At the harmonic transition-state theory on rev-vdW-DF2 level, the reaction SiHCl3* → SiHCl2* + Cl* on Si-terminated TaSi2(10-12) precovered with 15.7 F per nm² (1.53 nm² cell) (remark: this method missed its lab check on clean surfaces' barriers; the layer has a lower arrangement that the search missed; the surface itself rearranges; counts from the reactant's rearranged layer; the top may be too high, as its layer is in a higher form than the reactant's; the search may have missed a lower arrangement of the layer; may include a further rebuilding of the surface; further bonds break past the saddle) shows a log10 of the reaction probability per collision from the gas (300 °C, if the layer doesn't block it) of -24.2.
At the r²SCAN on r²SCAN+rVV10 geometries level, the reaction Si-O + HCl → Si-Cl + H-O of one molecule with one Si-O bond in amorphous SiO2 of ordinary density, built by bond switching (at one 1.64 Å bond picked for a low transition state, with the attacked Si bonded to 4 O, and the leaving O to 2 Si at an angle of 113° to the bond) (remark: barely checked against measurements; the glass is a bond-switching model; probably about 0.2 eV too low, to judge by coupled cluster on molecules) shows a transition-state energy (relative to the free gas and the empty glass) of 0.97 eV and an activation barrier (from the molecule's lowest state beside the bond) of 1.03 eV.
At the DFT (PBEsol) level, the band of the skeletal bend at Hf bonded to six O (mixed with the In-O stretch of O bonded to two Hf and In; symmetric Hf-O stretch of O bonded to two Hf and In; one mode per cell) at the reacting site after the step O-H* + InMe3 → O-InMe2* + CH4 on hydroxylated monoclinic HfO2(-111), with 2.3 terminal OH and 2.3 bridging OH per nm² (1.3 nm² cell) (remark: not checked against measurements; another conformer than in r2SCAN+rVV10; noisy force constants; the product may have lower forms; rough, from few k-points) shows an infrared intensity (per cell, summed over both in-plane directions) of 59 km/mol.
According to DD-RSH-CAM, interstitial Ta (Ta_{i}) in Ga3AlP4 (gallium aluminum phosphide) (P-43m, no. 215) (ordered alloy) (remark: a lower state may be missing; a further charge may be stable; this method missed its lab check) has a lowest stable charge of -1 e.
According to DFT (r2SCAN), Cd incorporated on the Ga sublattice (CdGa) in β-gallium oxide (C2/m, no. 12) (ground-state structure at each charge state q) (remark: the supercell may bias an open shell's anisotropy; not checked against measurements) has a slope of the formation energy with tensile biaxial strain in the (001) plane (charge +1, Fermi level at the valence band top) of -125 meV/% and a slope of the formation energy with tensile strain under uniaxial stress along [100] (charge +1, Fermi level at the valence band top) of -9 meV/%.
At the harmonic transition-state theory on rev-vdW-DF2 level, the decomposition of adsorbed TaI2 to adsorbed TaI and adsorbed I on aluminum-terminated Al3Ta(110) with 17.2 preadsorbed aluminum atoms per square nanometer (supercell area of 1.4 nm²) (remark: this method missed its lab check on clean surfaces' barriers; the surface itself rearranges; an adsorbed state may be short-lived; the products may have a lower form, or attract) shows a log10 of the backward rate constant in s⁻¹ (300 °C, per site at unit coverages) of 13.1.
At the RPBE on rescaled r²SCAN geometries level, an unsupported nanowire of diameter 0.45 nm with its axis along [111], made of Os-Al compound OsAl (Pm-3m, no. 221) (6 atoms per unit cell, composition Al3Os3) (remark: not checked against measurements) shows an excess energy over the bulk crystal (0 K) of 1.703 eV/atom and an excess energy per nominal surface area (0 K) of 2.20 J/m².
At the HISS level, a missing As atom adjacent to Sn incorporated on the Ga sublattice (VAs–SnGa) in zinc blende gallium arsenide (F-43m, no. 216) (spin magnetic moments of 0 and 1 μB in charge states 0 and -1, respectively) (remark: the same atoms are lower as another defect; such values missed their lab check) shows a relaxation energy (charge 0, from the geometry of charge -1) of 0.36 eV, a Huang Rhys factor (charge 0, from the geometry of charge -1) of 29, an effective phonon energy (charge 0, along the 0/-1 configuration coordinate) of 12 meV, a relaxation energy (charge -1, from the geometry of charge 0) of 0.49 eV, a Huang Rhys factor (charge -1, from the geometry of charge 0) of 36 and an effective phonon energy (charge -1, along the 0/-1 configuration coordinate) of 13 meV.
At the DFT (r2SCAN) level, a Ge dangling bond (backed by two Si and one Ge) with added OH near the interface of SiO2 on relaxed Si0.5Ge0.5(001) (at a depth of 0.5 Å in the Si0.5Ge0.5 from interface 2) (remark: one site in one model; the site was built around H, so may be tight; a lower structure may be missing; the passivant doesn't stay bonded at the defect; the defect moves or rebonds away from this site; its rebonding leaves an atom further out short of a bond; its depth differs with its charge; not checked against measurements) shows a binding energy (positive if bound) relative to a free OH radical (charge -1 before and after) of 2.57 eV.
At the DFT (PBEsol) level, the (11 9 -1) surface of Rh (Fm-3m) (unreconstructed, vicinal to (110)) (remark: not checked against measurements) shows a surface energy of 2.95 J/m2.
According to r²SCAN-D4//ωB97X-D3(BJ), gaseous Cr(CO)5(N2) (name: pentacarbonyl(dinitrogen)chromium) has a vertical ionization energy of 8.52 eV.
At the CCSD(T)//ωB97X-D3(BJ) level, the gas-phase insertion pathway from B(CH3)3 + SiCl2 to CH3B(CH3)SiCl2CH3 shows a reaction enthalpy at 298 K of -135.4 kJ/mol.
At the RPBE on r²SCAN geometries level, Nb migration by the vacancy mechanism in TiB2 (P6/mmm) (on Ti's site, paired with a vacancy of Ti) (remark: the same calculation in r2SCAN missed its lab check; may not be converged with the cell's size) shows an activation energy of diffusion at a fixed vacancy concentration of 6.81 eV.
At the hybrid DFT (HSE06) level, N on O's site next to Sr on Zr's site in monoclinic ZrO2 (P21/c) (charge +2, spin 1/2, on the O site with 3 Zr at a mean 2.09 Å, about C1 symmetry, nucleus: Zr with 7 O at 2.01 to 2.32 Å and 1 N at 2.63 Å, 2.63 Å from the atom with the most spin) (remark: the isotropic part is numerically unsure by about 3 MHz; the isotropic part lacks core polarization) shows an isotropic ⁹¹Zr hyperfine coupling a of -9.78 MHz.
At the PBEsol on r²SCAN geometries level, an extra Pd atom in hydrogenated amorphous silicon carbonitride (SiCN:H) with 39% H (charge 0, mean over cells) (remark: not checked against measurements; the glass is a bond-switching model) shows a barrier to migrate 10 Å from its lowest site of 1.43 eV.
According to DD-RSH-CAM, interstitial Mg in HfZrO4 (Cmmm) (remark: this charge state isn't settled) has a distance from the Mg atom to its nearest neighbour, O (charge -2) of 1.91 Å.
According to RPBE, Mg-decorated Σ11 (113)[1-10] STGB of FCC Al (1.08 solutes per nm² of boundary) (remark: the same calculation in r2SCAN missed its lab check) has a segregation energy from its most stable site in bulk Al (negative if bound) (most stable site) of -0.12 eV.
According to PBEsol on HSE06 geometries, Ag on Si's site in diamond cubic Si (Fd-3m) (charge +1, spin 1, about Cs symmetry, nucleus: Si with 3 Si at 2.33 to 2.36 Å and 1 Ag at 2.47 Å, 4.12 Å from the atom with the most spin, mean of 2 alike) (remark: the ground state is unsure; the isotropic part lacks core polarization) has an isotropic ²⁹Si hyperfine coupling a of -32.5 MHz and an axial ²⁹Si hyperfine coupling b (A∥ = a + 2b) of -12.3 MHz.
According to PBE0-D3(BJ)/SMD//B3LYP-D4, the aqueous cleavage of the Ge-Ge bond of GeH2-Ge on an edge of a ten-atom cage cut from germanium and capped with H, as on a (100) face (a cluster model of germanium) by F⁻ (direct mechanism with no adduct intermediate, 3 additional explicit waters, etchant concentration 1 mol/L) (remark: this method missed its lab check; the change with temperature is unreliable; ωB97M-V's barriers for Ge and SiGe are far above those from measured etch rates) has a log10 of the Eyring rate per bond in s⁻¹ (80 °C, 1 mol/L of etchant) of -12.4.
At the DFT (LDA) level, polar orthorhombic (Pca21) Hf0.5Zr0.5O2 with Sc on 12.5% of the cation sites and W on 6.25% of the cation sites (zero stress, single Hf13Zr13Sc4W2O64 SQS, homogeneous polarization switching via the tetragonal phase) (remark: the same calculation in r2SCAN+rVV10 missed its lab check; the tetragonal structure is distorted; real films switch at far lower fields) shows an intrinsic coercive field from the path's steepest slope (forward) of 13.9 MV/cm and an intrinsic coercive field from the path's steepest slope (backward) of 11.7 MV/cm.
At the r²SCAN+rVV10 on rescaled rev-vdW-DF2 geometries level, W_Si defect 4.6 Å beneath the Si/Ti-terminated (131) surface of C54 TiSi2 (unit cell with a < b < c) (remark: the same calculation in rev-vdW-DF2 missed its lab check on pure metals) shows a substitution energy (W taken from solid W, Si returned to solid Si) of 2.10 eV.
According to ωB97M-V//ωB97X-D3(BJ), the gas-phase protolysis Pt(CH3O)(CH3)(cod) + CH3OH → Pt(CH3O)2(cod) + CH4 (cod: 1,5-cyclooctadiene) has a Eckart tunneling factor at the highest transition state (100 °C) of 5.4, a Eckart tunneling factor at the highest transition state (200 °C) of 2.5, a Eckart tunneling factor at the highest transition state (300 °C) of 1.8 and a Eckart tunneling factor at the highest transition state (400 °C) of 1.5.
At the DFT (r2SCAN) level, a Zn atom (bonded to 5 O; 2.56 Å from the defect) at interstitial H (charge -1; as H on metal; nearest metals Zn at 1.7 Å, Zn at 1.7 Å, Zn at 2.6 Å, Zn at 2.7 Å and Zn at 3.0 Å) in amorphous multicomponent oxide with In, Ga and Zn cations in a mole ratio of 2:1:3 (remark: not checked against measurements; a learned potential made the glass; usually not the lowest form at this charge; includes a lasting rearrangement of the glass; without the cell's charged background, about 0.2 eV higher per unit of positive charge; with the core hole its sign may differ) shows an initial-state Zn 1s binding-energy shift (relative to its element's mean in the defect-free film) of -0.26 eV and an initial-state Zn 1s binding-energy shift (relative to the same atom without the defect) of -0.05 eV.
According to ωB97M-V//ωB97X-D3(BJ), the gas-phase dissociative ionization e⁻ + Rh(iPr-amd)(C2H4) → Rh(iPr-amd)⁺ + C2H4 + 2 e⁻ (iPr-amd: N,N'-diisopropylacetamidinato) (remark: not checked against measurements) has a thermochemical threshold energy at 0 K of 7.94 eV.
According to r²SCAN on HSE06 geometries, Si on Al's site next to Zn on Al's site in wurtzite AlN (P63mc) (charge +1, spin 1/2, about C1 symmetry, nucleus: N with 3 Al at 1.84 to 1.89 Å and 1 Zn at 1.95 Å, 3.28 Å from the atom with the most spin) (remark: in a test radical the isotropic part was over 25% off the all-electron value) has an isotropic ¹⁴N hyperfine coupling a of 3.54 MHz and an axial ¹⁴N hyperfine coupling b (A∥ = a + 2b) of 3.48 MHz.
According to harmonic transition-state theory on rev-vdW-DF2, the reaction Al(iPr-amd)(C2H5)* → Al(iPr-amd)* + C2H5* on Al-terminated Ni2Al3(10-11) (iPr-amd: N,N'-diisopropylacetamidinate) (remark: this method missed its lab check on barriers; the barrier may be far too high, as the top wasn't joined to the reactant; no saddle, as the path falls straight to the products) has a log10 of the forward rate constant in s⁻¹ (200 °C) of 5.1, a log10 of the forward rate constant in s⁻¹ (300 °C) of 7.0, a log10 of the forward rate constant in s⁻¹ (400 °C) of 8.3 and a log10 of the backward rate constant in s⁻¹ (300 °C, per site at unit coverages) of 7.9.
According to rev-vdW-DF2//r²SCAN+rVV10, the reaction Cr* + F* + HCl(g) → CrCl* + HF(g) at a top Cr atom (originally bonded to 5 F) on 5-coordinated surface site of CrF3 (01-12) (1.27 nm² supercell) (remark: not checked against measurements; a state may be metastable; its electronic state is in doubt) has a reaction energy of the ligand's uptake of -0.17 eV.
According to DD-PBE0, one Cl atom replacing one O atom in amorphous In-Ga-Zn oxide (In:Ga:Zn atomic ratio 10:1:1) (O site originally coordinated by four In atoms at 2.15, 2.15, 2.21 and 2.21 Å) (remark: a learned potential made the glass; not checked against measurements; one site in one model) has a Fermi level, counted upwards from the conduction band minimum, at which the ion takes two electrons and parts into a neutral O vacancy and a distant ion (charge +1) of -0.37 eV.
At the r²SCAN ΔSCF on r²SCAN+rVV10 geometries level, a Cl atom (bonded to Al of the surface) of the adsorbed product of the step BCl3 → BCl2* + Cl* on clean α-Al2O3(0001) (surface coverage 0.73 nm⁻²) (remark: its lab check passed, but had no case like this; the product may have lower forms) shows a core-level Cl 2p3/2 binding energy (from the vacuum level of the adsorbate-free surface, calibrated to one measured line) of 203.22 eV.
At the LAK on r²SCAN geometries level, an In atom (bonded to 5 O; 3.64 Å from the defect) at an O vacancy (charge +2; the missing O was bonded to 2 In and 1 Zn; nearest metals In at 2.4 Å, Zn at 2.6 Å, In at 2.8 Å, In at 3.0 Å and In at 3.1 Å) in In-Zn-O in the amorphous phase (In:Zn at. ratio 2:1) (remark: such values missed their lab check, which had only other elements; a learned potential made the glass) shows a quadrupole coupling C_Q of ¹¹⁵In of -228 MHz.
At the DFT (r2SCAN) level, a Ga atom (bonded to 5 O; 3.60 Å from the defect) at an O vacancy with one H 2.0 Å away (charge -1; as H on metal; the missing O was bonded to 2 Ga and 2 Zn; the metals nearest to the vacant site are Ga at 1.5 Å, Zn at 1.6 Å, Ga at 2.0 Å, Zn at 2.7 Å and Zn at 2.8 Å) in Ga-Zn-O in the amorphous phase (Ga:Zn at. ratio 2:1) (remark: not checked against measurements; a learned potential made the glass; metals trap two of the electrons; without the cell's charged background, about 0.2 eV higher per unit of positive charge; with the core hole its sign may differ) shows an initial-state Ga 1s binding-energy shift (relative to its element's mean in the defect-free film) of -0.44 eV and an initial-state Ga 1s binding-energy shift (relative to the same atom without the defect) of -0.20 eV.
According to hybrid DFT (HSE06), Re on Si's site in 4H-SiC (P63mc) (4H polytype, charge +2, spin 1/2, on the quasi-cubic site of Si, about C1 symmetry, nucleus: Si with 4 C at 1.86 to 1.92 Å, 3.15 Å from the atom with the most spin, mean of 2 alike) (remark: the isotropic part lacks core polarization) has a principal ²⁹Si hyperfine value (smallest in size) of -22.2 MHz, a principal ²⁹Si hyperfine value (middle in size) of -22.5 MHz and a principal ²⁹Si hyperfine value (largest in size) of -30.6 MHz.